Calculations on As₃Cd₂CsZn₂ in P4mm with r2SCAN+rVV10 yield a mean electron mass of 0.22 m_e.